According to r²SCAN, InAl2GaSb3As (Pm) (-1% biaxial strain in the (001) plane) has a longest Ga bond length in the first coordination shell of 2.716 Å and a strain component in the direction normal to (001) of 0.641 %.